{"compound": "Sc3RhGaAl2Sn2", "space_group": "Amm2", "method": "r2SCAN meta-GGA", "bare intraband plasma frequency ħω_p [eV]": 2.93, "lowest plasmon energy [eV]": 15.01, "αs (opaque sample) [%]": 50, "visible light transmission (VLT) through a 10 nm film [%]": 23, "bandwidth of hyperbolic dispersion [eV]": 0.00, "mean imaginary part of the interband dielectric function from 800 to 2500 nm": 18}